Calculated properties

MACE-MPA-0+D3(BJ) (machine-learned potential) run on tetragonal Rb2KTaO8 [I-42m], neutral missing Rb atom, 24-site supercell, all Δμ = 0 relative to the elemental phases finished: formation energy = 3.8 eV
PET-OMat-S (machine-learned potential) run on BiSb3Se6, neutral Bi-on-Sb antisite defect (site 1 of 3) in a sheet, 20-site supercell, all Δμ = 0 relative to the elemental phases finished: formation energy = -0.3 eV
optB86b-vdW run on monoclinic W2Mo2S7Te [Cm], neutral Mo self-interstitial, 24-site supercell, all Δμ = 0 relative to the elemental phases (remark: doubtful: it includes the strain energy of another functional's geometry) finished: formation energy = 2.2 eV
WC run on hexagonal Nb3CN2 [P-6m2], neutral missing C atom, 24-site supercell, all Δμ = 0 relative to the elemental phases (remark: doubtful: it includes the strain energy of another functional's geometry) finished: formation energy = 2.1 eV
PBE+D3 run on tetragonal In2PAs [P-4m2], neutral In-on-P antisite defect, 32-site supercell, all Δμ = 0 relative to the elemental phases (remark: doubtful: it includes the strain energy of another functional's geometry) finished: formation energy = 2.1 eV
PBEsol run on rhombohedral GeSb2Te4 (GST124) [R-3m], neutral missing Ge atom, 28-site supercell, all Δμ = 0 relative to the elemental phases (remark: doubtful) finished: formation energy = 0.6 eV
MACE-MPA-0 (machine-learned potential) run on tetragonal In2AlAs3 [I-4m2], neutral missing In atom, 30-site supercell, all Δμ = 0 relative to the elemental phases finished: formation energy = 2.1 eV
PBE run on rhombohedral GaAl3PAs3 [R3m], neutral Al-on-As antisite defect (next to 3 Al and 1 Ga), 32-site supercell, all Δμ = 0 relative to the elemental phases finished: formation energy = 2.9 eV
PBE run on tetragonal LaAlSi [I4_1md], neutral La-on-Al antisite defect, 30-site supercell, all Δμ = 0 relative to the elemental phases finished: formation energy = 2.5 eV
MACE-MPA-0+D3(BJ) (machine-learned potential) run on trigonal CdZn2O3 [P3m1], neutral missing O atom (site 1 of 6), 36-site supercell, all Δμ = 0 relative to the elemental phases finished: formation energy = 2.5 eV
MACE-MPA-0 (machine-learned potential) run on rhombohedral BAlSb2 [R3m], neutral Cu in an interstitial position, 28-site supercell, all Δμ = 0 relative to the elemental phases finished: formation energy = 0.7 eV
WC run on Sc2SeTe2, neutral missing Te atom in a sheet, 35-site supercell, all Δμ = 0 relative to the elemental phases (remark: doubtful: it includes the strain energy of another functional's geometry) finished: formation energy = 2.5 eV
PBEsol run on trigonal SnSi5C6 [P3m1], neutral C self-interstitial, 48-site supercell, all Δμ = 0 relative to the elemental phases finished: formation energy = 5.6 eV
SevenNet-l3i5 (machine-learned potential) run on tetragonal CeO2 (cerium(IV) oxide) [I4_1/amd], neutral F in an interstitial position, 30-atom supercell, Ce-rich conditions finished: formation energy = -1.0 eV
PBE run on rhombohedral InScO3 [R32], neutral missing O atom (site 1 of 2), 40-site supercell, all Δμ = 0 relative to the elemental phases finished: formation energy = 3.9 eV
r2SCAN+D3(BJ)-ATM run on monoclinic La2LuScO6 [Pm], neutral missing O atom (site 4 of 6), 30-site supercell, all Δμ = 0 relative to the elemental phases finished: formation energy = 6.8 eV
MACE-MPA-0 (machine-learned potential) run on TiNbCN [R3m], neutral Ti-on-Nb antisite, 28-atom cell, from the pure elements finished: formation energy = -1.3 eV
PBEsol run on orthorhombic CoPt2Cu [Pmmm], neutral missing Cu atom, 32-site supercell, all Δμ = 0 relative to the elemental phases finished: formation energy = 1.4 eV
PET-OMAD-S (machine-learned potential) run on WSiC2 [R3m], neutral Si vacancy, 28-atom cell, from the pure elements finished: formation energy = 4.3 eV
PBE run on tetragonal Pb4C3Ge [P-4m2], neutral missing Pb atom (next to 4 C), 32-site supercell, all Δμ = 0 relative to the elemental phases (remark: doubtful: it includes the strain energy of another functional's geometry) finished: formation energy = 3.4 eV
PBE run on orthorhombic Sr4Pt3AuAs4 [Pmm2], neutral missing Pt atom (site 2 of 3), 24-site supercell, all Δμ = 0 relative to the elemental phases (remark: doubtful) finished: formation energy = 1.1 eV
r²SCAN run on tetragonal K3Ta2NbO9 [P4/mmm], neutral Nb-on-Ta antisite defect, 30-site supercell, all Δμ = 0 relative to the elemental phases finished: formation energy = 0.8 eV
MACE-MPA-0 (machine-learned potential) run on tetragonal ThCu2Si2 [I4/mmm], neutral missing Cu atom, 25-site supercell, all Δμ = 0 relative to the elemental phases finished: formation energy = 1.0 eV
PBE+D3 run on zinc-blende InP [F-43m], neutral P-on-In antisite, 32-atom cell, In-rich (remark: doubtful: it includes the strain energy of another functional's geometry) finished: formation energy = 2.6 eV